Calculated properties

DFT-LDA run on MgNiCuZn (F-43m), at 2.5 GPa finished: average DOS within approximately ±0.2 eV of the Fermi level = 0.386 states/eV per atom, average Fermi velocity = 8.309 10⁵ m/s
SevenNet-0 (machine-learned potential) run on CsZnTlF₄ (#107) finished: atomic volume = 19 Å³ per atom